Simulation summary

gas-phase DEA reaction SeOCl + e⁻ → SeO + Cl⁻ by B2GP-PLYP-D3(BJ)//ωB97X-D3(BJ) (remark: not checked against measurements) → thermodynamic threshold (T = 0 K) -1.36 eV
capture of a free electron by vapor-phase GaH2(NH2) with dissociation to GaH2⁻ + NH2 by CCSD(T)//ωB97X-D3(BJ) (remark: not checked against measurements) → thermodynamic threshold (T = 0 K) 2.85 eV
the gas-phase dissociative ionization e⁻ + OsBr → Os + Br⁺ + 2 e⁻ by PBE0-D3(BJ)//ωB97X-D3(BJ) (remark: not checked against measurements; includes a large, rough spin-orbit shift) → thermodynamic threshold (T = 0 K) 14.94 eV
electron-impact ion-pair formation from gas-phase TeCl(NH2) yielding TeCl⁺ and NH2⁻ by PBE0-D3(BJ)//ωB97X-D3(BJ) (remark: not checked against measurements) → thermodynamic threshold (T = 0 K) 10.62 eV
the gas-phase dissociative electron attachment e⁻ + BuPO3H2 → CH3CH2CH2CH2P(O)OH⁻ + OH, parent molecule: butylphosphonic acid by PBE0-D3(BJ)//ωB97X-D3(BJ) (remark: not checked against measurements) → thermodynamic threshold (T = 0 K) 3.24 eV
gas-phase dissociative electron attachment e⁻ + SiCl3(NHMe) → SiCl3⁻ + NHMe by B2GP-PLYP-D3(BJ)//ωB97X-D3(BJ) (remark: not checked against measurements) → thermodynamic threshold (T = 0 K) 1.57 eV
gas-phase dissociative electron attachment e⁻ + Hf(MeCp)Me(OMe) → HfMe(OMe)⁻ + MeCp by ωB97M-V//ωB97X-D3(BJ) (remark: not checked against measurements) → thermodynamic threshold (T = 0 K) 4.13 eV
dissociative electron attachment to gas-phase CFClBr2 yielding CFClBr⁻ + Br by B2GP-PLYP-D3(BJ)//ωB97X-D3(BJ) (remark: not checked against measurements) → thermodynamic threshold (T = 0 K) 0.32 eV
EI fragmentation of gaseous Fe(OH) to Fe⁺ (Fe(OH) + e⁻ → Fe⁺ + OH + 2e⁻) by B2GP-PLYP-D3(BJ)//ωB97X-D3(BJ) (remark: not checked against measurements; a ground state's spin is unsure) → thermodynamic threshold (T = 0 K) 11.13 eV
the gas-phase dissociative electron attachment e⁻ + GaO → Ga + O⁻ by r2SCAN-D4//ωB97X-D3(BJ) (remark: not checked against measurements) → thermodynamic threshold (T = 0 K) 2.87 eV
the gas-phase dissociative electron attachment e⁻ + HfMeCl3 → HfMeCl2⁻ + Cl by CCSD(T)//ωB97X-D3(BJ) (remark: not checked against measurements) → thermodynamic threshold (T = 0 K) 4.21 eV
gas-phase dissociative ionization e⁻ + GaMe2(SMe) → GaMe2 + SMe⁺ + 2 e⁻ by r2SCAN-D4//ωB97X-D3(BJ) (remark: not checked against measurements) → thermodynamic threshold (T = 0 K) 12.56 eV